compound  symmetry  case  functional  remark  result
melt-quenched amorphous InGaZnO4 (quench rate 270 K/ps)  -  O atom (bonded to 1 Ga and 2 Zn; 3.48 Å from the defect) at interstitial H (charge -1; as a hydroxyl; nearest metals Zn at 2.4 Å, Zn at 2.5 Å, In at 2.7 Å, In at 2.8 Å and Ga at 3.2 Å)  DFT-r2SCAN  such values missed their lab check; a learned potential made the glass; metals trap two of the electrons, and in HSE06 such forms are almost never as stable as charge +1  C_Q (e²qQ/h) of ¹⁷O 4.79 MHz; electric-field-gradient (EFG) asymmetry η 0.54
surface step SiH3OC(CH3)(CHC(CH3)(O))* → acac* + SiH3* on the Co/Si-terminated CoSi2(110) surface  -  acac: acetylacetonate  rev-vdW-DF2  not checked against measurements; a lower, chelated state may have been missed  ΔE_rxn (species adsorbed separately) -0.77 eV
zircon-type hafnium orthosilicate  -  Si-site B (BSi), best-case growth conditions for incorporation, μ_B = -4.8 eV and μ_Si = -7.1 eV with the elemental standard states as zero  r²SCAN with HSE06 band edges + a polaron self-interaction correction  not checked against measurements  formation energy in the 0 charge state with the Fermi level at the valence band maximum 1.76 eV
gaseous InH2(NHtBu)  -  name: (tert-butylamido)dihydridoindium  CCSD(T)//ωB97X-D3(BJ)  not checked against measurements  vertical ionization energy 8.31 eV; IP_ad 7.75 eV; adiabatic electron affinity 0.41 eV; VDE of the anion 1.11 eV
amorphous Si3N4 with 4.3 NH2 and 4.3 NH per nm²  -  reaction N-H* + Ru(tmm)(CO)3 → N-Ru(CO)3(tmm·H)* (Ru(tmm)(CO)3 = tricarbonyl(trimethylenemethane)ruthenium) at a full inhibitor layer of methanesulfonic acid (bound by MeSO3H + NH2* → CH3SO3* + NH3; 3.4 per nm²), less one molecule per cell,, 1.16 nm² cell  ωB97M-V//r²SCAN+rVV10  not checked against measurements; its edge-sharing tetrahedra may be unusually reactive; one patch of a glass that a learned potential made; the slab has a lower form  transition-state level, with the zero of energy at the separated reactants 1.33 eV; E_a from the adsorbed state 2.04 eV; inhibitor-induced shift in transition-state energy (inhibited minus uninhibited surface, each at its best site) 0.78 eV; reaction energy to the adsorbed products, relative to the separated reactants 0.52 eV
wurtzite-phase Al0.67Sc0.33N(0001) layer between two tungsten (110) contacts held at the same potential  -  6 cation layers, cation-ordered alloy with the minority species in zigzag chains, body-centered cubic W strained into lattice match with the film, sharp-interface monodomain model  RPBE on r²SCAN+rVV10 geometries  the same calculation in HSE06 missed its lab check; the film is so thin that its interfaces distort its middle  Schottky barrier for electrons Φ_Bn (P away from the contact) 0.75 eV; Schottky barrier for electrons Φ_Bn (P toward the contact) 1.34 eV; depth of the valence-band maximum below the electrode Fermi level (P away from the interface) 2.21 eV; φ_Bp at the interface where P points from the film into the electrode 1.63 eV
YNiAl3  Pnma  r2SCAN structure, axes b < a < c  DFT-HSE06  -  G/A (ballistic) across (111) 0.522 ×10¹⁵ S/m²
interstitial hydrogen close to the interface of SiO2 with the (001) face of silicon (model 2)  -  7.3 Å into Si from interface 1, 2 Si bonds at q = +1, 1 Si bonds at q = -1  TASK  one site in one model; its depth differs with its charge; the same calculation in HSE06 missed its lab check  Hubbard U of the defect level, U_eff, with q = 0 as the middle charge state -0.15 eV